Relaxed structures from a DFT study of Si on Ge's site next to interstitial O in Ge (Fd-3m)

They can include metastable forms and reference structures, such as a clean host or a free molecule. Learned potentials proposed many of the starting structures, and made any amorphous part.

A periodic cell (Ge255OSi), relaxed in HSE06:
257
Lattice="-11.372 11.372 11.372 11.372 -11.372 11.372 11.372 11.372 -11.372" pbc="T T T"
Ge 8.533 8.533 -8.527
Ge 7.109 7.11 -7.106
Ge 12.792 7.11 -7.109
Ge 9.96 9.968 -7.118
Ge 7.117 12.795 -7.115
Ge 8.525 5.686 -5.682
Ge 14.213 5.688 -5.687
Ge 5.685 8.527 -5.683
Ge 11.373 8.537 -5.693
Ge 8.532 11.374 -5.689
Ge 5.691 14.213 -5.692
Ge 7.101 4.265 -4.26
Ge 12.792 4.266 -4.265
Ge 4.261 7.103 -4.262
Ge 9.952 7.112 -4.27
Ge 7.109 9.951 -4.267
Ge 4.268 12.794 -4.268
Ge 8.524 2.843 -2.842
Ge 14.213 2.847 -2.842
Ge 5.667 5.674 -2.834
Ge 11.371 5.689 -2.846
Ge 2.84 8.522 -2.838
Ge 8.528 8.527 -2.846
Ge 5.687 11.373 -2.846
Ge 2.846 14.214 -2.845
Ge 7.102 1.424 -1.418
Ge 12.794 1.424 -1.418
Ge 4.239 4.26 -1.397
Ge 9.95 4.264 -1.425
Ge 15.637 4.265 -1.423
Ge 1.423 7.103 -1.403
Ge 7.105 7.104 -1.425
Ge 12.794 7.107 -1.424
Ge 9.951 9.95 -1.423
Ge 4.267 9.952 -1.423
Ge 1.421 12.793 -1.423
Ge 7.109 12.796 -1.422
Ge 4.264 15.637 -1.422
Ge 1.424 18.479 -1.421
Ge 2.798 0.022 -0.016
Ge 8.524 0 0.001
Ge 14.213 0.001 0.004
Ge 5.684 2.849 0.007
Ge 11.37 2.841 -0.002
Ge 17.055 2.838 -0.004
Ge 8.529 5.686 -0.003
Ge 14.215 5.686 -0.002
Ge 2.957 5.811 0.032
Ge 0.003 8.535 0.004
Ge 11.374 8.529 -0.003
Ge 5.741 8.581 -0.005
Ge 2.844 11.373 -0.003
Ge 8.551 11.394 -0.003
Ge 0.006 14.213 0.008
Ge 5.686 14.217 -0.001
Ge 2.845 17.058 0.002
O 0.998 3.396 0.556
Ge 7.101 -1.417 1.423
Ge 12.792 -1.423 1.424
Ge 4.239 1.445 1.417
Ge 9.95 1.418 1.422
Ge 15.637 1.42 1.423
Ge 21.273 1.381 1.361
Ge 7.112 4.268 1.425
Ge 12.795 4.256 1.414
Ge 18.474 4.261 1.419
Ge 9.953 7.105 1.415
Ge 4.356 7.198 1.449
Ge 1.425 9.956 1.426
Ge 7.142 9.984 1.424
Ge -1.423 12.794 1.424
Ge 4.262 12.796 1.417
Ge 1.422 15.638 1.424
Ge -1.422 18.479 1.424
Ge 1.416 21.323 1.416
Ge 1.72 4.54 1.698
Ge 2.839 -2.841 2.84
Ge 8.525 -2.84 2.844
Ge 14.213 -2.845 2.845
Ge -0.003 0.023 2.814
Ge 5.667 0.008 2.831
Ge 11.371 -0.003 2.846
Ge 17.06 -0.002 2.842
Ge 8.529 2.839 2.844
Ge 14.215 2.841 2.843
Ge 11.371 5.671 2.828
Ge 17.056 5.684 2.841
Ge 8.541 8.533 2.837
Ge -0.002 11.373 2.846
Ge 5.686 11.379 2.836
Ge -2.846 14.214 2.848
Ge 2.839 14.215 2.84
Ge -0.002 17.058 2.845
Ge 5.717 5.703 2.86
Ge -0.01 5.756 2.914
Ge 2.856 8.553 2.856
Ge 2.957 2.874 2.969
Ge 12.796 7.083 4.241
Ge 7.109 -4.264 4.268
Ge 12.792 -4.266 4.267
Ge 4.261 -1.42 4.261
Ge 9.952 -1.428 4.27
Ge 15.637 -1.423 4.265
Ge 1.423 1.44 4.26
Ge 7.105 1.417 4.262
Ge 12.794 1.418 4.265
Ge -1.42 4.255 4.263
Ge 9.953 4.258 4.262
Ge 15.637 4.262 4.264
Ge 7.131 7.119 4.276
Ge 1.438 7.154 4.311
Ge -1.423 9.948 4.265
Ge 9.958 9.947 4.256
Ge 4.272 9.967 4.276
Ge -4.27 12.793 4.27
Ge 1.418 12.796 4.265
Ge 7.101 12.797 4.254
Ge -1.425 15.637 4.267
Ge 4.256 15.639 4.256
Ge 4.357 4.291 4.356
Ge 11.371 8.492 5.65
Ge 8.533 -5.685 5.691
Ge 14.211 -5.69 5.689
Ge 11.373 -2.85 5.695
Ge 5.685 -2.841 5.685
Ge 2.84 0.004 5.679
Ge 8.528 -0.004 5.685
Ge 14.216 -0.002 5.687
Ge 0.003 2.846 5.693
Ge 5.742 2.837 5.739
Ge 11.374 2.84 5.686
Ge -2.844 5.682 5.681
Ge 2.856 5.698 5.711
Ge 8.541 5.68 5.691
Ge 14.216 5.683 5.685
Ge -5.686 8.528 5.686
Ge 5.688 8.53 5.688
Ge 0.001 8.557 5.714
Ge -2.846 11.371 5.687
Ge 2.839 11.381 5.691
Ge 8.515 11.361 5.663
Ge -5.694 14.213 5.694
Ge -0.003 14.217 5.688
Ge 5.671 14.214 5.67
Ge 4.265 -4.264 7.107
Ge 9.96 -4.275 7.126
Ge 1.424 -1.419 7.106
Ge 7.109 -1.424 7.109
Ge 12.796 -1.424 7.11
Ge -1.421 1.422 7.109
Ge 4.267 1.42 7.11
Ge 9.951 1.419 7.107
Ge -4.264 4.264 7.106
Ge 1.425 4.268 7.114
Ge 7.143 4.266 7.142
Ge 12.795 4.262 7.107
Ge -7.106 7.106 7.108
Ge -1.423 7.107 7.106
Ge 4.272 7.118 7.125
Ge 9.958 7.098 7.105
Ge 7.105 9.947 7.105
Ge 12.8 9.893 7.051
Ge -4.269 9.952 7.11
Ge 1.423 9.968 7.126
Ge -7.122 12.801 7.125
Ge -1.425 12.794 7.108
Ge 4.259 12.799 7.106
Ge 9.932 12.774 7.077
Ge 7.085 15.634 7.082
Ge 11.334 11.268 8.426
Ge 5.688 -5.688 8.527
Ge 2.844 -2.843 8.527
Ge 8.532 -2.846 8.532
Ge 0.001 -0.002 8.528
Ge 5.687 -0.003 8.531
Ge 11.373 -0.002 8.528
Ge -2.843 2.845 8.528
Ge 2.844 2.839 8.531
Ge -5.686 5.685 8.528
Ge -0.002 5.688 8.531
Ge 5.686 5.678 8.537
Ge 11.378 5.683 8.532
Ge -8.527 8.528 8.529
Ge -2.846 8.529 8.528
Ge 2.839 8.533 8.539
Ge 8.515 8.505 8.519
Ge -5.693 11.375 8.533
Ge -0.004 11.381 8.539
Ge 5.67 11.363 8.52
Ge 8.484 14.19 8.482
Ge 14.17 -8.546 8.552
Ge 11.369 -5.716 8.553
Ge 8.551 2.839 8.551
Ge 9.902 -7.169 9.911
Ge 9.932 9.919 9.931
Ge 7.087 12.779 9.937
Ge 7.117 -4.273 9.953
Ge 4.268 -1.426 9.952
Ge 9.951 -1.421 9.952
Ge 1.421 1.419 9.951
Ge 7.109 1.42 9.954
Ge -1.423 4.267 9.951
Ge 4.262 4.259 9.954
Ge 9.963 4.265 9.965
Ge -4.27 7.112 9.95
Ge 1.418 7.107 9.954
Ge 7.101 7.096 9.955
Ge 4.259 9.948 9.957
Ge -7.122 9.967 9.959
Ge -1.425 9.951 9.952
Si 11.207 -8.752 11.15
Ge 8.484 11.324 11.348
Ge 8.537 -5.712 11.365
Ge 5.691 -2.85 11.371
Ge 2.846 -0.002 11.371
Ge 8.529 -0.001 11.375
Ge 0.006 2.85 11.371
Ge 5.686 2.841 11.375
Ge -2.846 5.69 11.371
Ge 2.839 5.683 11.372
Ge 8.53 5.683 11.377
Ge -5.694 8.536 11.37
Ge -0.003 8.53 11.374
Ge 5.671 8.512 11.372
Ge 11.367 8.526 11.367
Ge 4.265 -4.265 12.792
Ge 9.952 -4.267 12.785
Ge 1.423 -1.423 12.791
Ge 7.108 -1.423 12.794
Ge -1.409 1.435 12.795
Ge 4.264 1.42 12.795
Ge -4.266 4.267 12.792
Ge 1.422 4.266 12.796
Ge 7.106 4.263 12.797
Ge -7.107 7.11 12.794
Ge -1.425 7.11 12.795
Ge 4.256 7.098 12.797
Ge 7.085 9.924 12.792
Ge 8.537 -8.537 14.189
Ge 2.844 -2.845 14.213
Ge 8.528 -2.849 14.212
Ge 0.006 0.002 14.213
Ge 5.686 -0.002 14.214
Ge -2.842 2.848 14.213
Ge 2.845 2.844 14.216
Ge -5.686 5.688 14.216
Ge -0.002 5.688 14.216
Ge 5.686 5.686 14.218
Ge 7.106 -4.267 15.635
Ge 4.266 -1.422 15.636
Ge 1.424 1.421 15.636
Ge -1.422 4.266 15.637
Ge 4.265 4.264 15.64
Ge 2.845 -0.001 17.058
Ge -0.005 2.838 17.055
Ge 1.416 4.258 18.48
Ge 1.328 1.306 21.208

A periodic cell (Ge255OSi), relaxed in r2SCAN:
257
Lattice="-11.3521 11.3521 11.3521 11.3521 -11.3521 11.3521 11.3521 11.3521 -11.3521" pbc="T T T"
Ge 8.517 8.519 -8.513
Ge 14.184 8.517 -8.518
Ge 7.095 7.098 -7.094
Ge 12.768 7.097 -7.097
Ge 9.942 9.951 -7.106
Ge 7.102 12.772 -7.103
Ge 8.508 5.676 -5.672
Ge 14.187 5.678 -5.677
Ge 5.673 8.512 -5.674
Ge 11.351 8.522 -5.683
Ge 8.515 11.354 -5.679
Ge 7.086 4.258 -4.252
Ge 12.768 4.259 -4.258
Ge 9.933 7.1 -4.263
Ge 7.095 9.934 -4.26
Ge 4.259 12.772 -4.261
Ge 4.257 18.445 -4.257
Ge 8.507 2.838 -2.838
Ge 14.186 2.841 -2.837
Ge 5.654 5.663 -2.829
Ge 11.349 5.679 -2.841
Ge 2.833 8.507 -2.834
Ge 8.511 8.511 -2.842
Ge 5.676 11.354 -2.841
Ge 11.351 11.35 -2.84
Ge 2.839 14.189 -2.84
Ge 5.675 17.027 -2.84
Ge 7.087 1.422 -1.416
Ge 12.77 1.421 -1.417
Ge 4.227 4.252 -1.394
Ge 9.93 4.256 -1.423
Ge 15.608 4.258 -1.421
Ge 1.419 7.091 -1.4
Ge 7.09 7.091 -1.424
Ge 12.77 7.095 -1.422
Ge 4.258 9.935 -1.421
Ge 9.932 9.932 -1.421
Ge 7.095 12.774 -1.42
Ge 4.255 15.61 -1.42
Ge 1.42 18.446 -1.419
Ge 2.79 0.023 -0.018
Ge 8.507 0 0
Ge 14.186 0.001 0.004
Ge 5.671 2.844 0.007
Ge 11.348 2.835 -0.003
Ge 17.024 2.833 -0.004
Ge 8.512 5.676 -0.004
Ge 14.188 5.676 -0.002
Ge 2.951 5.805 0.032
Ge 0.001 8.52 0.004
Ge 11.352 8.514 -0.003
Ge 5.731 8.568 -0.006
Ge 2.837 11.353 -0.004
Ge 8.535 11.375 -0.003
Ge 0.005 14.188 0.008
Ge 5.675 14.192 -0.002
Ge 2.838 17.028 0.002
O 1.04 3.37 0.533
Ge 7.086 -1.414 1.42
Ge 12.768 -1.42 1.421
Ge 4.227 1.444 1.414
Ge 9.93 1.415 1.418
Ge 15.608 1.417 1.42
Ge 21.24 1.385 1.36
Ge 12.771 4.248 1.41
Ge 7.097 4.26 1.423
Ge 18.44 4.254 1.416
Ge 9.934 7.092 1.412
Ge 4.349 7.188 1.446
Ge 1.421 9.939 1.423
Ge 7.129 9.968 1.421
Ge -1.422 12.771 1.422
Ge 4.252 12.774 1.414
Ge 1.418 15.611 1.422
Ge -1.422 18.447 1.421
Ge 1.412 21.286 1.412
Ge 1.72 4.532 1.694
Ge 8.508 -2.835 2.839
Ge 14.187 -2.84 2.84
Ge -0.003 0.024 2.809
Ge 5.654 0.009 2.825
Ge 11.349 -0.003 2.841
Ge 17.028 -0.003 2.836
Ge 8.512 2.834 2.838
Ge 14.188 2.836 2.838
Ge 19.871 2.83 2.813
Ge 11.349 5.659 2.821
Ge 17.024 5.674 2.836
Ge 8.524 8.519 2.832
Ge 14.189 8.512 2.835
Ge -0.004 11.353 2.84
Ge 5.674 11.359 2.83
Ge -2.843 14.189 2.843
Ge 2.833 14.19 2.836
Ge -0.004 17.028 2.84
Ge -0.016 5.739 2.901
Ge 5.706 5.693 2.856
Ge 2.849 8.537 2.85
Ge 2.951 2.87 2.967
Ge 12.772 7.069 4.231
Ge 9.939 9.93 4.248
Ge 7.086 12.775 4.245
Ge 4.247 15.612 4.249
Ge 7.095 -4.256 4.26
Ge 12.768 -4.259 4.26
Ge 4.252 -1.417 4.253
Ge 9.933 -1.425 4.262
Ge 15.608 -1.421 4.257
Ge 1.419 1.438 4.253
Ge 7.09 1.414 4.253
Ge 12.77 1.416 4.257
Ge -1.421 4.246 4.256
Ge 9.934 4.25 4.254
Ge 15.608 4.254 4.256
Ge 1.432 7.136 4.298
Ge 7.117 7.107 4.269
Ge -1.422 9.931 4.257
Ge 4.262 9.95 4.268
Ge 1.413 12.774 4.258
Ge -1.425 15.61 4.26
Ge 4.349 4.284 4.35
Ge 11.35 8.475 5.637
Ge 8.517 -5.675 5.681
Ge 14.184 -5.68 5.679
Ge 5.673 -2.836 5.674
Ge 11.351 -2.846 5.684
Ge 2.833 0.004 5.669
Ge 8.511 -0.004 5.674
Ge 14.19 -0.002 5.676
Ge 0.001 2.841 5.683
Ge 5.732 2.832 5.73
Ge 11.352 2.835 5.676
Ge 17.032 2.836 5.67
Ge -2.842 5.672 5.671
Ge 2.849 5.688 5.7
Ge 8.524 5.67 5.681
Ge 14.189 5.673 5.674
Ge 0 8.539 5.701
Ge 5.676 8.515 5.677
Ge 8.497 11.342 5.652
Ge -2.843 11.35 5.676
Ge 2.833 11.361 5.681
Ge -0.005 14.192 5.677
Ge 5.661 14.19 5.661
Ge 12.776 9.872 7.034
Ge 4.256 -4.257 7.094
Ge 9.941 -4.268 7.114
Ge 15.604 -4.261 7.097
Ge 1.42 -1.417 7.093
Ge 7.095 -1.422 7.096
Ge 12.772 -1.421 7.097
Ge -1.421 1.419 7.096
Ge 4.258 1.417 7.097
Ge 9.932 1.417 7.094
Ge -4.258 4.256 7.094
Ge 1.421 4.26 7.101
Ge 7.129 4.258 7.13
Ge 12.771 4.254 7.094
Ge -1.422 7.094 7.093
Ge 4.262 7.106 7.112
Ge 9.939 7.085 7.092
Ge -4.263 9.935 7.097
Ge 1.419 9.949 7.111
Ge 7.091 9.93 7.092
Ge -7.111 12.779 7.112
Ge -1.424 12.772 7.096
Ge 4.25 12.777 7.093
Ge 9.912 12.751 7.064
Ge 7.073 15.607 7.071
Ge 11.311 11.242 8.405
Ge 14.142 -8.533 8.537
Ge 5.676 -5.678 8.512
Ge 11.349 -5.705 8.538
Ge 2.838 -2.838 8.512
Ge 8.515 -2.841 8.516
Ge 5.676 -0.003 8.516
Ge 11.351 -0.002 8.512
Ge -2.839 2.84 8.513
Ge 2.837 2.834 8.516
Ge 8.535 2.834 8.537
Ge -0.004 5.678 8.515
Ge 5.674 5.668 8.521
Ge 11.356 5.673 8.517
Ge -8.514 8.513 8.513
Ge -2.843 8.514 8.513
Ge 2.833 8.518 8.523
Ge 8.497 8.49 8.504
Ge 5.66 11.343 8.506
Ge -5.685 11.355 8.517
Ge -0.006 11.36 8.522
Ge 8.471 14.167 8.471
Ge 9.888 -7.155 9.899
Ge 7.102 -4.265 9.934
Ge 4.259 -1.423 9.934
Ge 9.932 -1.418 9.934
Ge 1.417 1.416 9.933
Ge 7.095 1.418 9.936
Ge 12.769 1.419 9.931
Ge -1.422 4.259 9.934
Ge 4.252 4.252 9.936
Ge 9.945 4.258 9.947
Ge -4.264 7.099 9.932
Ge 1.413 7.095 9.936
Ge 7.086 7.083 9.937
Ge -7.111 9.95 9.941
Ge -1.424 9.933 9.934
Ge 4.25 9.931 9.939
Ge 9.912 9.901 9.913
Ge 7.074 12.757 9.919
Si 11.196 -8.738 11.129
Ge 8.519 -5.701 11.344
Ge -5.686 8.521 11.35
Ge 11.345 8.511 11.347
Ge 8.471 11.309 11.329
Ge 5.68 -2.845 11.351
Ge 2.839 -0.002 11.351
Ge 8.513 -0.001 11.354
Ge 0.005 2.846 11.35
Ge 5.675 2.836 11.354
Ge -2.843 5.68 11.351
Ge 2.833 5.674 11.352
Ge 8.513 5.673 11.357
Ge -0.005 8.515 11.354
Ge 5.661 8.499 11.352
Ge 4.256 -4.258 12.769
Ge 9.931 -4.258 12.761
Ge 1.419 -1.42 12.769
Ge 7.094 -1.421 12.771
Ge -1.407 1.433 12.772
Ge 4.255 1.418 12.772
Ge -4.26 4.26 12.77
Ge 1.418 4.26 12.773
Ge 7.092 4.255 12.774
Ge -7.097 7.098 12.771
Ge -1.425 7.097 12.772
Ge 4.247 7.087 12.774
Ge 7.073 9.909 12.769
Ge 8.51 -2.843 14.187
Ge 0.004 0.003 14.187
Ge 5.675 -0.002 14.189
Ge -2.839 2.843 14.188
Ge 2.838 2.84 14.191
Ge -5.677 5.679 14.191
Ge -0.004 5.678 14.19
Ge 5.675 5.676 14.193
Ge 7.091 -4.259 15.607
Ge 4.257 -1.419 15.607
Ge 1.42 1.419 15.608
Ge 7.088 1.418 15.614
Ge -1.422 4.258 15.609
Ge 4.255 4.257 15.612
Ge 5.674 -2.839 17.028
Ge 2.838 -0.001 17.027
Ge -0.007 2.833 17.025
Ge 5.666 2.835 17.036
Ge 1.412 4.25 18.448
Ge 1.322 1.296 21.162
